We ran HSE06 on Ag5Li3 [P4/mmm] (+0.5% biaxial strain in the (110) plane) and found that its density of states within about 0.2 eV of the Fermi level is 0.282 states/eV per atom.
We ran r2SCAN on PdPt<sub>7</sub> [Fm-3m, no. 225] (biaxially strained by +1.5% in the (001) plane) and found that its density of states within about 0.2 eV of the Fermi level is 1.844 states/eV per atom, its energy relative to the unstrained cell is 4.420 meV/atom and its mean in-plane stress, positive in tension is 2.845 GPa.
We ran LAK on Rh<sub>3</sub>Pu [Pm-3m, no. 221] and found that its density of states within about 0.2 eV of the Fermi level is 4.107 states/eV per atom and its mean Fermi velocity is 1.104 10⁵ m/s.
When Ni<sub>5</sub>Rh<sub>3</sub> [I-4m2, no. 119] is calculated with PBEsol, the density of states within about 0.2 eV of the Fermi level is 1.672 states/eV per atom, the spin polarisation near the Fermi level is -25.36 %, the shear modulus (Hill average) is 110.0 GPa, the Young's modulus (Hill average) is 286.5 GPa, the elastic constant C11 is 326.8 GPa and the elastic constant C12 is 202.0 GPa.
We ran LDA on Mo2Co2Al [Immm] and found that its density of states within about 0.2 eV of the Fermi level is 0.996 states/eV per atom.
When AlCuAgCo [Pmmm, no. 47] is calculated with SCAN (remark: doubtful: a missing or small moment may come from starting with too little spin, or none), the density of states within about 0.2 eV of the Fermi level is 0.529 states/eV per atom and the mean Fermi velocity is 3.184 10⁵ m/s.
When CoPt<sub>5</sub>Mn<sub>2</sub> [P3m1, no. 156] (biaxially strained by +3% in the (0001) plane) is calculated with r2SCAN, the density of states within about 0.2 eV of the Fermi level is 0.720 states/eV per atom, the spin polarisation near the Fermi level is 9.05 % and the largest spin moment on one atom is 4.008 μB.
When Ni<sub>5</sub>Pr [P6/mmm, no. 191] (+2.4% equibiaxial strain in (0001), other strain components zero) is calculated with PBEsol (remark: doubtful: the cells may differ in a second way, such as a distortion that only some of them made, so their differences needn't come from the stated change), the density of states within about 0.2 eV of the Fermi level is 2.549 states/eV per atom.
We ran HISS on GaAlRh<sub>2</sub>Ir<sub>2</sub>Ca<sub>4</sub> [C2, no. 5] and found that its density of states within about 0.2 eV of the Fermi level is 0.284 states/eV per atom.
When GaAlPt<sub>2</sub>Ir<sub>2</sub>Ca<sub>4</sub> [C2, no. 5] is calculated with optPBE-vdW, the density of states within about 0.2 eV of the Fermi level is 0.454 states/eV per atom.
When tantalum monocarbide (TaC) [P6<sub>3</sub>/mmc, no. 194] is calculated with PBEsol, the density of states within about 0.2 eV of the Fermi level is 0.404 states/eV per atom and the mean Fermi velocity is 6.606 10⁵ m/s.
We ran r2SCAN on Pt<sub>4</sub>Co<sub>3</sub>Fe<sub>3</sub> [P3m1, no. 156] and found that its density of states within about 0.2 eV of the Fermi level is 0.790 states/eV per atom, its spin polarisation near the Fermi level is -48.62 % and its largest spin moment on one atom is 3.125 μB.
When AlCr<sub>5</sub> [C2/m, no. 12] is calculated with rev-vdW-DF2, the density of states within about 0.2 eV of the Fermi level is 0.701 states/eV per atom.
We ran AM05 on NbTaC<sub>2</sub> [P-3m1, no. 164] (remark: doubtful) and found that its density of states within about 0.2 eV of the Fermi level is 0.501 states/eV per atom.
We ran PBEsol+SOC on Bi<sub>2</sub>Ni<sub>2</sub>ScCe [P-4m2, no. 115] and found that its density of states within about 0.2 eV of the Fermi level is 1.330 states/eV per atom, its largest spin moment on one atom is 0.654 μB and its largest orbital moment on one atom, in size is 0.635 μB.
When Ag<sub>4</sub>PdCa<sub>5</sub> [P4/mmm, no. 123] is calculated with MS-B86bl, the density of states within about 0.2 eV of the Fermi level is 0.572 states/eV per atom.
We ran LDA on NbMoSe<sub>2</sub>Te<sub>2</sub> [P3m1, no. 156] and found that its density of states within about 0.2 eV of the Fermi level is 0.577 states/eV per atom.
When FeCr<sub>3</sub>Mo<sub>2</sub> [R-3m, no. 166] is calculated with PBEsol, the density of states within about 0.2 eV of the Fermi level is 1.465 states/eV per atom.
When W<sub>2</sub>Zr<sub>3</sub> [I4/mmm, no. 139] (ε = +1.6% along [001], all other strain components zero) is calculated with PBEsol, the density of states within about 0.2 eV of the Fermi level is 1.503 states/eV per atom, the energy relative to the unstrained cell is 2.341 meV/atom and the uniaxial stress, positive in tension is 2.524 GPa.
When Ag<sub>2</sub>NiY<sub>3</sub> [P4/mmm, no. 123] is calculated with r²SCAN+SOC, the density of states within about 0.2 eV of the Fermi level is 0.733 states/eV per atom.
We ran mBEEF on CoCu3Al6 [P3m1] and found that its density of states within about 0.2 eV of the Fermi level is 0.181 states/eV per atom.
When GaZnAu<sub>2</sub>Y<sub>4</sub> [R-3m, no. 166] is calculated with r2SCAN, the density of states within about 0.2 eV of the Fermi level is 0.616 states/eV per atom, the shear modulus (Hill average) is 29.10 GPa, the Young's modulus (Hill average) is 77.75 GPa, the elastic constant C11 is 128.1 GPa, the elastic constant C12 is 59.65 GPa and the elastic constant C13 is 55.68 GPa.
We ran SCAN on Zr6RuGa2 [P-62m] and found that its density of states within about 0.2 eV of the Fermi level is 1.008 states/eV per atom.
When W<sub>2</sub>TiTa [Fm-3m, no. 225] is calculated with vdW-DF2, the density of states within about 0.2 eV of the Fermi level is 1.303 states/eV per atom, the mean Fermi velocity is 4.933 10⁵ m/s, the shear modulus (Hill average) is 53.90 GPa, the Young's modulus (Hill average) is 148.2 GPa, the elastic constant C11 is 265.4 GPa and the elastic constant C12 is 162.0 GPa.